Computed values

Crystal  Case  Method  Remark  Result
amorphous SiO2 with a surface OH concentration of 4.1 × 10¹⁴ cm⁻²  etch step (*O)2SiF2 + HF(g) + NH3(g) → (*O)SiF3 + *OH + NH3(g) (HF breaking the Si-O back bond, with NH3 as the proton's relay), at a site where one Si atom starts bonded to F at 1.58, F at 1.58, O at 1.59, O at 1.61 Å, 1.45 nm² cell  r2SCAN+rVV10  not checked against measurements; one patch of a glass that a learned potential made; one site of one small amorphous model; the product is barely a minimum; the reference surface relaxed to a lower form; the surface is metastable, as it has a lower form  reaction energy (from the separated reactants to the adsorbed products, before desorption) -1.18 eV
reaction Si2H6* + I* → SiH3SiH2* + HI* on Mo(110) precovered with 5.3 I per nm²  1.12 nm² cell  optB88-vdW//rev-vdW-DF2  not checked against measurements; an adsorbed state may be short-lived; only a state on top of the layer, and a chemisorbed one may have been missed; it may split as it lands; the layer rearranges into a higher form than its reference, and a lower one may exist; an adsorbate has partly split  reaction energy (each species adsorbed separately) 0.07 eV
slab of Si(110) whose top-layer atoms are each capped with one H  etch step (*Si)(*SiH)2Si• + ClF3(g) → (*Si)(*SiH)2SiF + ClF2(g) (the dangling bond taking F from ClF3), 1.25 nm² cell  HSE06-D3(BJ)//r2SCAN+rVV10 with a ωB97M-V cluster correction  not checked against measurements; other bonds change too  reaction energy (from the separated reactants to the adsorbed products, before desorption) -6.81 eV
β-Mo2N(001) surface reaction Mo(NH2)Cl5(ad) + H(ad) → Mo(NH2)Cl4(ad) + HCl(ad) (Mo/N termination)  -  RPBE//rev-vdW-DF2  this method puts whole depositions too far uphill  reaction energy (each species adsorbed separately) -0.86 eV
amorphous SiBCN with 8% H (modelled as Si28B24N54C8H10)  reaction Si-N + CH3OH → Si-OCH3 + H-N of one molecule with one Si-N bond, at one 1.84 Å bond picked for a low transition state and for a low product, with the attacked Si bonded to 4 N, and the leaving N to 3 Si at angles of 108° and 129° to the bond  PBE0-D3(BJ) on r2SCAN+rVV10 geometries  the same calculation in r2SCAN+rVV10 missed its lab check on reaction energies; the glass is a bond-switching model; this glass's gap and easiest reactions may be those of defects  reaction energy (from the free gas and the empty glass, negative if favourable) -2.27 eV
elementary step SiBr3CH3* → SiBr2CH3* + Br* on Si-terminated MoSi2(10-11) (hexagonal phase)  -  RPBE//rev-vdW-DF2  not checked against measurements; the surface itself rearranges  reaction energy (each species adsorbed separately) -0.48 eV
the reaction CH3CHCH2* → CH2CHCH2* + H* on Si-terminated PtSi(011) (axes b < a < c) precovered with 15.8 Si per nm²  1.58 nm² cell  rev-vdW-DF2  not checked against measurements; the surface itself rearranges; the layer rearranges into a lower form than its reference; an adsorbed state may be short-lived; the search may have missed a lower arrangement of the layer  reaction energy (each species adsorbed separately) 0.09 eV
CH3OH_ads → CH3O_ads + H_ads on aluminum-terminated NiAl(100)  -  r2SCAN+rVV10//rev-vdW-DF2  not checked against measurements  reaction energy (each species adsorbed separately) -1.54 eV
InGaZnO4 in non-crystalline form  reaction In-O + HCl → In-Cl + H-O of one molecule with one In-O bond, at one 2.09 Å bond picked for a low transition state and for a low product, with the attacked In bonded to 5 O, and the leaving O to 1 Zn and 2 In at angles of 93° and 132° to the bond  rev-vdW-DF2 on r2SCAN+rVV10 geometries  the same calculation in r2SCAN+rVV10 missed its lab check on reaction energies; a learned potential made the glass; other bonds change too; the search is unsure in glasses with a metal; the molecule falls apart with no barrier; includes a lasting rearrangement of the glass  reaction energy (from the free gas and the empty glass, negative if favourable) -0.15 eV
reaction Ni(EtCp)2* → Ni(EtCp)* + (EtCp)* on Ni/Si-terminated NiSi(111) precovered with 1.3 (EtCp) per nm²  1.54 nm² cell  optB88-vdW//rev-vdW-DF2  this method puts whole depositions too far uphill  reaction energy (each species adsorbed separately) -2.36 eV
the reaction Ti(CH3)(NH3)Cp2* → Ti(NH3)Cp2* + CH3* on N/Ti-terminated TiN(100)  -  optB88-vdW//rev-vdW-DF2  this method puts whole depositions too far uphill  reaction energy (each species adsorbed separately) -0.12 eV
loss of one O atom from adsorbed N2O to the Rh(111) surface, leaving N2* and O*, at a CO precoverage of 9.9 per nm²  1.01 nm² cell  RPBE//rev-vdW-DF2  not checked against measurements  reaction energy (each species adsorbed separately) -1.39 eV
fluorinated wurtzite ZnO (10-10) surface with an F coverage of 11.9 nm⁻²  ligand transfer F* + Zn(C2H5)2 → C2H5* + ZnF(C2H5), which hands C2H5 to a top Zn atom (originally bonded to 4 F and 1 O), 1.34 nm² cell  rev-vdW-DF2//r2SCAN+rVV10  not checked against measurements; other bonds change too; the surface is metastable, as it has a lower form  reaction energy (from the most strongly bound state found to the separated products) 1.25 eV
reaction step Ta(NH3)I(ad) → Ta(NH2)(HI)(ad) over ε-TaN(10-11) with nitrogen termination  -  optB88-vdW//rev-vdW-DF2  this method puts whole depositions too far uphill  reaction energy (each species adsorbed separately) 1.26 eV
GeS2 in non-crystalline form  reaction S-S + H2O → S-OH + H-S of one molecule with one S-S bond, at one 2.06 Å bond picked as typical, with the attacked S bonded to 1 S and 1 Ge, and the leaving S to 1 S and 1 Ge at an angle of 102° to the bond  r2SCAN on r2SCAN+rVV10 geometries  the same calculation in r2SCAN+rVV10 missed its lab check on reaction energies; a learned potential made the glass  reaction energy (from the free gas and the empty glass, negative if favourable) 0.83 eV
amorphous Si28B6P4O75 (BPSG, 3 B : 2 P : 14 Si)  reaction P=O + HCl → P(Cl)-OH of one molecule with one P=O bond, at one 1.46 Å bond picked as typical, with the attacked P bonded to 4 O, and the double bond's O to 1 P  rev-vdW-DF2 on r2SCAN+rVV10 geometries  the same calculation in r2SCAN+rVV10 missed its lab check on reaction energies; the glass is a bond-switching model; the molecule splits at another bond first  reaction energy (from the free gas and the empty glass, negative if favourable) 0.83 eV
reaction Al(iPr-amd)(CH3)2* → Al(iPr-amd)(CH3)* + CH3* on Al/Cu-terminated θ-CuAl2(101)  iPr-amd: N,N'-diisopropylacetamidinate  RPBE//rev-vdW-DF2  this method puts whole depositions too far uphill  reaction energy (each species adsorbed separately) -0.67 eV
(110)-oriented CuCl surface  ligand transfer Cl* + BBr3 → Br* + BClBr2, which hands Br to a top Cu atom (originally bonded to 3 Cl), 1.60 nm² cell  rev-vdW-DF2//r2SCAN+rVV10  not checked against measurements; the ligand ends on another atom; the whole slab distorted, so it may not be the real surface  reaction energy (from the separated reactants to the separated products) -0.11 eV
otherwise clean Si(001)-2×1, with its top layer of Ge  reaction SbH* → Sb* + H* (decomposition of an adsorbed fragment; the group's H moves to a surface Ge atom that is bonded to its site) bridging neighbouring atoms of two dimers in one row (Ge and Ge), 2.36 nm² cell  rev-vdW-DF2//r2SCAN+rVV10  not checked against measurements; a state with two lone dangling bonds may have a lower, spin-polarized form  reaction energy -0.30 eV
bare β-Si3N4(0001)  etch step ClF3(g) → ClF (on 1 Si) + 2 F (each on 1 Si) (ClF3 breaking its Cl-F bond), 1.50 nm² cell  HSE06-D3(BJ)//r2SCAN+rVV10  not checked against measurements; its electronic state is in doubt; the surface is metastable, as it has a lower form  reaction energy (from the separated reactants to the product) -7.90 eV
surface step ScI2* + H* → ScI* + HI* on the Sc/Si-terminated (010) surface of ScSi, indexed with axes c < a < b  -  optB88-vdW//rev-vdW-DF2  this method puts whole depositions too far uphill  reaction energy (each species adsorbed separately) 3.13 eV
the reaction BF* + H* → HF* + B* on Pt(111)  -  RPBE//rev-vdW-DF2  not checked against measurements  reaction energy (each species adsorbed separately) 2.08 eV
SiHCl3* dissociation to SiHCl2* + Cl* on the (111) face of Si-terminated CoSi2 carrying 3.6 CO per nm²  1.12 nm² cell  rev-vdW-DF2  not checked against measurements  reaction energy (each species adsorbed separately) -0.40 eV
dissociation of adsorbed SiCl2N(CH3)2 into adsorbed SiClN(CH3)2 and Cl on the Si/Ti-terminated Ti5Si3(0001) surface  -  optB88-vdW//rev-vdW-DF2  not checked against measurements; the program warned about an electronic state  reaction energy (each species adsorbed separately) -1.32 eV